When Si migration along the Σ5 (310)[001] symmetric tilt grain boundary in fcc Rh is calculated with DFT-PBEsol (remark: the same calculation in r2SCAN missed its lab check), the migration barrier of the pair of substitutional Si and a vacancy on Rh sites (along [001]) is 0.90 eV and the migration barrier of the pair of substitutional Si and a vacancy on Rh sites (along [1-30]) is 1.09 eV.